| Compound | Symmetry | Case | Theory | Remark | Result |
|---|---|---|---|---|---|
| Ti/ZrN(100) (single adatom, bare surface) | - | - | RPBE | the same calculation in r2SCAN+rVV10 missed its lab check on metal adatoms; the program warned about an electronic state | energy of adsorption from the free atom (negative for stable adsorption) -2.844 eV |
| reaction Zr(cyclo[CCHCHCHCH])* → Zr* + cyclo[CCHCHCHCH]* on Al-terminated D023-ZrAl3(110) | - | - | harmonic transition-state theory on r2SCAN+rVV10//rev-vdW-DF2 | the same calculation in rev-vdW-DF2 missed its lab check on barriers | log10 of the forward rate constant in s⁻¹ at 200 °C -12.9; log10 of the forward rate constant in s⁻¹ at 300 °C -8.3; log10 of the forward rate constant in s⁻¹ at 400 °C -5.1; base-10 logarithm of the per-site reverse rate constant in s⁻¹ at 300 °C and unit coverages 6.2 |
| uncoated TiN(100) substrate | - | ordered monolayer of the alcohol C18H38O (R-OH → RO* + ½ H2, R = octadecyl), 3.2 molecules/nm², 2 per cell | rev-vdW-DF2 | this kind of calculation missed its lab check; such changes were mostly too negative | work-function modification Δϕ due to the coating 0.19 eV |
| hydroxylated monoclinic HfO2(-111), with 2.3 terminal OH and 2.3 bridging OH per nm² | - | band of the Hf-O stretch of OH bonded to two Hf (mixed with the bend of OH bonded to two Hf; antisymmetric Hf-O stretch of O bonded to four Hf; the higher in wavenumber of 2 such; one mode per cell) at the reacting site after the step O-HfCl3* + H2O → O-HfCl2(OH)* + HCl (earlier: HfCl4 binds at O-H and loses Cl as HCl), 1.3 nm² cell | r2SCAN+rVV10 | not checked against measurements; the product may have lower forms | IR band intensity per simulation cell (electric field along the surface normal) 3.6 km/mol |
| BN | F-43m | oxygen replacing nitrogen adjacent to carbon replacing boron, defect charge -1, Cs point symmetry | HSE06 at r2SCAN's lattice | - | ⟨d(C–N)⟩ over 2 N neighbors of the defect C 1.434 Å; ⟨d(O–B)⟩ over 2 B neighbors of the defect O 1.459 Å |
| reaction Si2Cl6* → 2 SiCl3* on Si-terminated C54-TiSi2(111) precovered with 3.3 (Cp) per nm² | - | 1.82 nm² surface supercell | r2SCAN+rVV10//rev-vdW-DF2 | the same calculation in rev-vdW-DF2 missed its lab check on clean surfaces' barriers; only an estimate, as no saddle converged; the clean surface's cell may differ in width; the clean surface's value is doubtful; it binds differently on the clean surface | ΔE_a,app (covered − clean), with gas-phase reference states 1.34 eV |
| gas-phase reaction Si(CH3)4 + HI → SiI(CH3)3 + CH4 | - | - | ωB97M-V//ωB97X-D3(BJ) | - | Eckart tunnelling factor κ at 100 °C for the highest TS 1; Eckart tunnelling factor κ at 200 °C for the highest TS 1; Eckart tunnelling factor κ at 300 °C for the highest TS 1; Eckart tunnelling factor κ at 400 °C for the highest TS 1 |
| a C dangling bond (backed by three Si) with added O near the interface of SiO2 on the polar faces of 4H-SiC | - | 1.0 Å into the 4H-SiC from interface 2, the C face, (000-1), of 4H-SiC against SiO2 | hybrid DFT (HSE06) | one site in one model; the site was built around H, so may be tight; a lower structure may be missing; not checked against measurements | reaction energy ΔE for passivation with O2 molecules as the atom reservoir (ΔE < 0 if exothermic, E_F at midgap in 4H-SiC) -0.94 eV; passivation reaction energy (negative if exothermic) from H2O, releasing H2 (Fermi level at mid-gap of 4H-SiC) 1.68 eV |
| beta-N4Si3 | - | nitrogen vacancy defect adjacent to carbon replacing silicon, on N bonded to 3 Si at 1.73 Å on average, magnetization 0 μB per cell at charge +1 and 1 μB per cell at charge 0 | hybrid DFT (HSE06) | - | charge-state transition level (+/0) referenced to the VBM 3.11 eV; donor ionization energy (+/0) 2.66 eV |
| uncovered (110) face of molybdenum | - | loss peak (mostly the wag of CH2 bonded to C and three Mo) in the infrared difference spectrum (after less before, reacting groups only, field normal to the surface, 20 cm-1 line width) of the step Et* + H* → C2H6 (earlier: C2H6 dissociates at a bond to H), 1.1 nm² supercell | r2SCAN+rVV10 | not checked against measurements; the product may have lower forms | IR band strength lost per cell, taken as that of one line with the same peak amplitude 1.8 km/mol |
| periclase (MgO) | - | boron replacing magnesium adjacent to boron replacing magnesium, charge -1, spin 1/2, about C2v symmetry, nucleus: O with 1 B at 1.50 Å and 5 Mg at 2.10 to 2.24 Å, 1.5 Å from the atom with the most spin, mean of 2 alike | hybrid DFT (HSE06) | - | ¹⁷O A-tensor eigenvalue of smallest magnitude 2.99 MHz; intermediate-magnitude principal value of the ¹⁷O hyperfine tensor 4.01 MHz; ¹⁷O principal hyperfine coupling constant (largest in magnitude) -15.0 MHz; core contribution to the ¹⁷O Fermi contact term 3.88 MHz |
| CTa | Fm-3m | iridium replacing carbon | RPBE on r2SCAN geometries | not checked against measurements | heat of solution of iridium (references: bulk Ir, diamond-phase carbon) 4.82 eV |
| amorphous InZnO_x (In/Zn = 1/3) | - | Zn atom (bonded to 4 O; 3.89 Å from the defect) at interstitial H (charge -1; as a hydroxyl; nearest metals Zn at 2.4 Å, Zn at 2.4 Å, Zn at 2.7 Å, Zn at 2.8 Å and Zn at 2.9 Å) | LAK on r2SCAN geometries | such values missed their lab check; a learned potential made the glass; it may ionize in a larger cell; metals trap two of the electrons, and in HSE06 such forms are almost never as stable as charge +1; includes a lasting rearrangement of the glass | ⁶⁷Zn NMR quadrupolar coupling parameter C_Q 23.4 MHz |
| N dangling bond plus added H (two Si back-bonds) near the Si3N4/GaN polar-face interfaces | - | N-face (000-1) GaN/a-Si3N4 interface 2, 3.4 Å into the Si3N4 | DFT (r2SCAN) | one site in one model; a lower structure may be missing; not checked against measurements | E_b vs. free H atom (E_F = E_v + E_g/2 in GaN, > 0 if bound) 4.26 eV; energy cost of removing the bound H as a free atom with E_F at the conduction band edge of GaN 3.17 eV |
| uncovered (111) face of copper | - | C atom (bonded to 3 H and C; one of 2 alike) of intact adsorbed Et2S, surface coverage 1.14 nm⁻² | RPBE ΔSCF on r2SCAN+rVV10 geometries | its lab check passed, but had no case like this; the hole is probably overscreened in this small cell | binding energy of the C 1s photoemission line (zero at the Fermi level, calibrated using one measured line) 285.46 eV |
| MoO2Cl2 on zinc-blende ZnS(110) with one H2S per top Zn, two thirds molecular and one third as SH + H | - | non-dissociative adsorption, θ = 0.82 nm⁻² | HSE06-D3//r2SCAN+rVV10 | not checked against measurements | binding energy to the surface (negative if bound) -1.00 eV |